Calculated properties

When Re diffusion along the coincidence interface of Mo(110) with Ti-terminated TiN(111) (matched at 14:13 surface cells, rotated by 0.8°, TiN strained by 0.2% and -2.7%) is calculated with DFT-PBEsol (remark: the same calculation in r2SCAN missed its lab check; an idealized interface; may depend on the cell's width), the energy barrier for Re interstitial or interstitialcy migration along [-111] is 0.68 eV and the energy barrier for Re interstitial or interstitialcy migration along [1-12] is 0.68 eV.